{"formula": "KTaO2F", "sg": "P3121", "xc": "r²SCAN", "formation energy [eV per atom]": -2.83}